First-principles data

At the DFT-HSE06 level, ordered Cd0.25Hg0.75S0.625Se0.375 (P3m1, trigonal) (on the lattice of Mg2Hg6S5Se3) shows a theoretical direct gap Eg,dir of 0.332 eV.
According to DFT-r2SCAN, NdAs2O4Cl (P4/mmm, tetragonal) has a formation energy per atom of -1.8 eV/atom.
At the MACE-MPA-0 (machine-learned potential) level, NaF5 (I41/amd, tetragonal) (remark: doubtful: it relaxed to a cell whose proportions differ from the given one's by over 8%) shows a mean atomic volume of 15 Å^3/atom.
At the MACE-MPA-0 (machine-learned potential) level, ordered AuBSTe0.5Se0.5 (C2, monoclinic) shows a polycrystalline shear modulus in the Voigt-Reuss-Hill approximation of 21.45 GPa, a polycrystalline Young's modulus (Hill) of 58.06 GPa, a Poisson's ratio νH in the Hill approximation of 0.353, a polycrystalline longitudinal sound velocity of 3.606 km s⁻¹, a vt (polycrystal) of 1.718 km s⁻¹ and a Debye temperature from elastic constants of 213.4 K.
According to HISS, Sc2FeGa4Ge2 (I4/mmm, tetragonal) has a near-Fermi-level density of states (DOS, window half-width ≈ 0.2 eV) of 0.287 states/eV per atom.
At the MACE-MPA-0 (machine-learned potential) level, AuAg2InSn4 (P-3m1, trigonal) shows a mean atomic volume of 25 Å^3/atom.
At the DFT-r2SCAN level, TaNbAsP (Cm) shows a length of lattice vector a of 12.05 Å, a cell length b of 3.391 Å, a lattice parameter c of 6.788 Å, a crystallographic density Dx of 9.469 g/cm³, a mean NN distance of 2.552 Å and an angle β between the conventional lattice vectors a and c of 106.2 degrees.
According to r2SCAN+rVV10, HfWS2Se2 (Cm, monoclinic) has a theoretical electronic band gap of 0.0 eV.